AlH3(N(CH3)3) adsorbed on Al/Ni-terminated NiAl(110) precovered with 3.7 (Cp) per nm², 1.64 nm² cell by rev-vdW-DF2 → shortest Al–Ni bond length between adsorbate and surface 2.62 angstrom, shortest Al-Al bond length at the adsorbate/surface interface 2.82 angstrom, shortest H–Ni bond length between adsorbate and surface 1.60 angstrom, d(Al–N) in the adsorbate 2.13 angstrom, longest C–N bond in the adsorbed species 1.49 angstrom, longest Al–H bond in the adsorbed species 1.71 angstrom